First-principles data

Task: estimate the r²SCAN result for Ge1 Si4 (I4_1/a).
Answer: net magnetization 0.0 μB/atom

Task: estimate the r²SCAN+U+rVV10 result for trirutile copper(II) tantalate(110).
Answer: ionization potential 6.9 eV

Q: What does r²SCAN give for the (210) surface of TiB (Pnma)?
A: The E_vac − E_F is 4.2 eV.

Q: What does HSE give for disodium disilicate (P2_1/c)?
A: The calculated band-gap energy is 6.4 eV.

Task: estimate the HSE result for NaGaGeSe4 (I-4).
Answer: calculated direct band gap 3.17 eV and calculated electronic band gap E_g with SOC included 2.90 eV

Task: estimate the r²SCAN+U result for Ca4 Fe14 O25(20-3) (C2) (remark: may be polar).
Answer: surface energy γ 1.1 J/m2

Q: What does r²SCAN give for As15 Ga15 Mn1 Te1 (R3m)?
A: The mass density is 5.25 g/cc, the decomposition energy ΔE_d (compound minus competing phases) is 27 meV per atom and the cohesive energy of the solid is 3.28 eV per atom.

Task: estimate the r²SCAN result for Cd1 Cu2 Ge1 S3 Se1 (Cm).
Answer: shear modulus 28 GPa and Young's modulus 75 GPa